{"compound": "SrTl3", "system": "(111) film, about 8 Å thick, with Ba for the outermost Sr", "method": "r²SCAN", "work function [eV]": 2.77}
{"compound": "Mn2Ga2Si", "system": "thin (0001)-oriented layer, roughly 10 angstroms thick, using the ordered phase's crystallographic axes, outermost gallium atoms replaced by indium", "method": "LDA", "work function [eV]": 4.63}
{"compound": "rocksalt ErS", "system": "(001) slab, film 10.9 angstroms in thickness", "method": "PBEsol", "remark": "not the ground state", "work function [eV]": 2.47}
{"compound": "MnSnSe4", "system": "neutral point defect V_Se (next to 1 Mn and 2 Sn) in a sheet, 36-atom host supercell", "method": "PBEsol", "work function [eV]": 5.29}
{"compound": "ZrTi5C6", "space_group": "C2/m", "system": "(010) slab, film 13.9 angstroms in thickness", "method": "r²SCAN", "work function [eV]": 4.08}
{"compound": "Ta4CN", "space_group": "C2/m", "system": "(010) slab, film 7.7 angstroms in thickness", "method": "r²SCAN", "work function [eV]": 3.65}
{"compound": "NbCoCuIn", "space_group": "F-43m", "system": "(110) surface, 6.5 Å film", "method": "HISS+SOC", "remark": "doubtful", "work function [eV]": 4.68}
{"compound": "ordered LaIn0.5Ga0.5", "space_group": "P4/mmm", "system": "(110) slab, film 10.7 angstroms in thickness", "method": "HSE06", "work function [eV]": 2.92}
{"compound": "PdAsS", "space_group": "P213", "system": "(001) slab, film 8.9 angstroms in thickness", "method": "r2SCAN+SOC", "work function [eV]": 5.20}
{"compound": "Hf2TaNi", "space_group": "P4/mmm", "system": "(110) slab, film 11.0 angstroms in thickness", "method": "PBEsol", "work function [eV]": 4.19}
{"compound": "Ag5Al2", "space_group": "R-3m", "system": "(0001) slab, film 15.8 angstroms in thickness", "method": "r²SCAN", "remark": "doubtful", "work function [eV]": 4.48}
{"compound": "Sc3RhGaAl2Sn2", "system": "(010) film, about 12 Å thick ({10-10} on the underlying hexagonal axes)", "method": "LDA", "work function [eV]": 3.61}
{"compound": "ZrSeTe", "space_group": "P63mc", "system": "free-standing 2D crystal, 3 layers thick", "method": "rVV10", "work function [eV]": 5.03}
{"compound": "PdAg2GaF6", "space_group": "P-1", "system": "(110) surface, 6.5 Å film", "method": "PBEsol", "work function [eV]": 6.74}
{"compound": "SrLaNiO4", "space_group": "I4mm", "system": "(100) slab, film 5.7 angstroms in thickness", "method": "r²SCAN", "work function [eV]": 3.98}
{"compound": "CrAl2", "space_group": "I41/amd", "system": "(001) surface, 17.3 Å film", "method": "r²SCAN", "work function [eV]": 4.57}
{"compound": "Ti5Si", "space_group": "Cmmm", "system": "(100) slab, film 3.9 angstroms in thickness", "method": "PBEsol", "work function [eV]": 3.85}
{"compound": "FeNiCu2", "space_group": "P4mm", "system": "(110) slab, film 5.3 angstroms in thickness", "method": "r²SCAN", "work function [eV]": 4.64}
{"compound": "LaZn2As2", "system": "thin (10-11)-oriented layer, ~10 Å thick, indexed on the ordered crystal's axes", "method": "PBEsol", "work function [eV]": 3.44}
{"compound": "Au", "space_group": "R-3m", "system": "(0001) surface, 21.4 Å film", "method": "r²SCAN", "remark": "doubtful", "work function [eV]": 5.19, "experimental value": "Au (Fm-3m): work function = 5 eV"}
{"compound": "V4AuC2S", "space_group": "P-6m2", "system": "(11-20) slab, film 6.0 angstroms in thickness", "method": "r2SCAN+D3(BJ)-ATM", "work function [eV]": 4.31}
{"compound": "Sc2AuGa3", "space_group": "P3m1", "system": "(11-20) slab, film 10.8 angstroms in thickness", "method": "HSE06", "work function [eV]": 4.29}
{"compound": "Y3Co", "space_group": "Pnma", "system": "(100) surface, 6.9 Å film", "method": "PBEsol", "work function [eV]": 2.61}
{"compound": "Co2Cu5", "space_group": "C2/m", "system": "(100) slab, film 12.3 angstroms in thickness", "method": "PBEsol", "work function [eV]": 4.78}